{"formula": "TaVNiB2", "sg": "Imm2", "case": "spin-orbit: if heavy", "xc": "Eliashberg theory (on r2SCAN's linear response, with PBEsol's spin-orbit correction)", "r2SCAN-based isotropic Migdal–Eliashberg critical temperature corrected for spin-orbit interaction where applicable [K]": 0.0, "anisotropic Eliashberg Tc (r2SCAN, with any spin-orbit correction) [K]": 0.0, "electron-phonon coupling strength": 0.25, "electron-phonon-coupling-weighted log-average phonon energy [meV]": 35.6, "Sommerfeld constant from r2SCAN with any spin-orbit coupling correction included [mJ/(mol K²)]": 7.31, "λ⟨ω²⟩ (r2SCAN, with any SOC correction) [meV²]": 518}
{"formula": "Rb2ZnGaAs2Br", "sg": "I-4m2", "xc": "HSE06", "calculated VBM–CBM gap [eV]": 0.28}
{"formula": "chalcopyrite magnesium silicon arsenide", "case": "(110)-oriented surface", "xc": "r2SCAN", "ionisation energy [eV]": 5.46}
{"formula": "MgGeAs2", "sg": "Pna21", "xc": "HSE06", "calculated VBM–CBM gap [eV]": 1.59}
{"formula": "Bi3Rh3O11", "sg": "Pmn21", "case": "(001)-oriented surface", "xc": "r2SCAN", "E_surf [J/m^2]": 0.70}
{"formula": "Li3Y2AlN4", "sg": "P-3m1", "xc": "Meep, on r2SCAN with the gap of HSE06", "extinction ratio of the wire-grid polariser at a wavelength of 193 nm [dB]": 35.5, "wire-grid transmittance T at λ = 193 nm [%]": 28}
{"formula": "CuMgPt2O6", "sg": "Cmmm", "xc": "r2SCAN+U", "bulk elastic modulus [GPa]": 204}
{"formula": "SnICl", "sg": "Pnma", "case": "carriers: electrons", "xc": "HSE06", "smallest vertical energy difference, up to 5 eV, between the electron band and the next band near the conduction band edge in HSE06 [eV]": 0.00, "limited density-of-states mass md for electrons with the HSE06 hybrid functional [mₑ]": 1.32}
{"formula": "Ba2Si3O8 (dibarium trisilicate)", "sg": "P21", "xc": "r2SCAN", "calculated VBM–CBM gap [eV]": 5.20}
{"formula": "Ac3ThBi4", "sg": "Cmmm", "xc": "anisotropic Eliashberg theory in r2SCAN", "r2SCAN superconducting critical temperature from the anisotropic Eliashberg equations [K]": 0.0}
{"formula": "AlGe2N4", "sg": "I-42d", "xc": "r2SCAN", "spin polarization of the current (negative for minority spin) [%]": -100, "smallest unscreened plasma frequency for any polarisation direction [eV]": 2.28, "ωp (maximum over directions) [eV]": 2.28, "resistivity–MFP product [10⁻¹⁶ Ω m²]": 35.9, "(ρλ)_min (best transport axis) [10⁻¹⁶ Ω m²]": 35.9, "resistivity × electron MFP, worst axis [10⁻¹⁶ Ω m²]": 36.0}
{"formula": "LiBO2", "sg": "Pna21", "case": "temperature: 300", "xc": "Boltzmann equation in r2SCAN", "isotropic average of the lattice thermal conductivity tensor at 300 K (Boltzmann transport, r2SCAN meta-GGA) [W/m-K]": 37.05, "κ_lat along the lowest-conductivity axis (T = 300 K, r²SCAN) [W/m-K]": 33.4, "max-to-min anisotropy ratio of the phonon thermal conductivity at 300 K from r²SCAN BTE calculations": 1.18, "average relative linewidth ⟨Γ/ω⟩ at 300 K from the r2SCAN phonon Boltzmann equation [%]": 0.60, "ratio of coherence conductivity κc to total lattice thermal conductivity κL at 300 K (BTE with the r2SCAN functional) [%]": 1.00}
{"formula": "Zn4OS3", "sg": "P-43m", "xc": "r2SCAN", "modulus of rigidity [GPa]": 37, "modulus of elasticity [GPa]": 97}
{"formula": "YCo3O6", "sg": "Cmcm", "case": "temperature: 300", "xc": "Boltzmann equation in the hybrid HSE06", "mean phonon thermal conductivity at 300 K from Boltzmann transport with the HSE06 hybrid functional [W/m-K]": 41.06, "lowest principal lattice thermal conductivity κ_lat at T = 300 K with the HSE06 hybrid functional [W/m-K]": 19.47, "HSE06 anisotropy ratio (max/min) of the lattice thermal conductivity at 300 K": 2.9, "average frequency-normalised phonon broadening at 300 K at the HSE06 level [%]": 0.4, "relative coherence contribution to the lattice thermal conductivity at 300 K (BTE, HSE06) [%]": 0.66}
{"formula": "Ni2Al2Ge2O9", "sg": "P-3c1", "xc": "r2SCAN+U", "calculated Eg (direct) [eV]": 3.17, "calculated Eg^SOC [eV]": 3.16}
{"formula": "VRuP", "sg": "F-43m", "xc": "HSE06", "calculated VBM–CBM gap [eV]": 1.14}
{"formula": "TlNbO2Cl2", "sg": "Amm2", "xc": "r2SCAN+rVV10", "modulus of rigidity [GPa]": 20, "modulus of elasticity [GPa]": 54}
{"formula": "LiBiTe2", "sg": "I41/amd", "case": "(101)-oriented surface", "xc": "r2SCAN+rVV10", "ionisation energy [eV]": 5.13}
{"formula": "hexagonal Mn5Si3", "sg": "P63/mcm", "case": "(10-10)-oriented surface", "xc": "r2SCAN", "E_surf [J/m^2]": 2.07}
{"formula": "ZnBe15O16", "sg": "P3m1", "xc": "r2SCAN", "modulus of rigidity [GPa]": 149, "modulus of elasticity [GPa]": 363}
{"formula": "BeAl2Se4", "sg": "P-42m", "xc": "r2SCAN+rVV10", "modulus of rigidity [GPa]": 37, "modulus of elasticity [GPa]": 91}
{"formula": "Ti2SnO6", "sg": "P-31m", "xc": "HSE06", "calculated VBM–CBM gap [eV]": 3.53}
{"formula": "YHf", "sg": "P4/nmm", "xc": "r2SCAN+D4", "ρ_calc [g cm⁻³]": 8.22, "signed distance to the hull of all other phases (positive above) [meV/atom]": 154, "density of states at the Fermi level [per eV per atom]": 1.43}
{"formula": "Sr3Co4Ge4", "sg": "I-43m", "xc": "r2SCAN", "atomic volume [Å³/atom]": 19.1}